DFT results

| compound | case | functional | remark | XPS chemical shift of Ga 2p3/2 from the substrate component [eV] |
|---|---|---|---|---|
| adsorbate-free β-Ga2O3(010) | surface Ga atom (bonded to 2 O, and to 2 F of the adsorbate; 0.2 Å below the adsorbate-free surface's top heavy atom) beside reacted NF3 (split into NO (with O from the slab, with no bond to the surface) and 3 × F (on Ga)), at a coverage of 0.73/nm² | HSE06 ΔSCF on r2SCAN+rVV10 geometries | its lab check passed, but had no case like this; the surface is metastable, as it has a lower form; other products may be lower | 1.35 |